Computed values

According to GGA-PBEsol, AuMoV2 (space group P4/mmm) has a mean density of states in a window of roughly ±0.2 eV centred on EF of 1.106 states/eV per atom, a Fermi-surface average of vF of 2.711 10⁵ m/s, a Hill-averaged shear modulus GH of 71.55 GPa, a VRH Young's modulus of 193.1 GPa, a single-crystal elastic constant C11 of 313.8 GPa and a single-crystal elastic constant C12 of 178.3 GPa.
At the PET-OMAD-S (machine-learned potential) level, Ti10PbSi (space group C2/m) shows a formation energy per atom of -0.18 eV atom⁻¹.
At the optB88-vdW level, Ba2Rh (space group P63mc) shows a mean density of states in a window of roughly ±0.2 eV centred on EF of 0.686 states/eV per atom.
At the MN12-L level, Li2MgSiTe4 (space group I-42m) (uniaxial strain ε = -2% along [100]) shows a theoretical bandgap of 1.80 eV.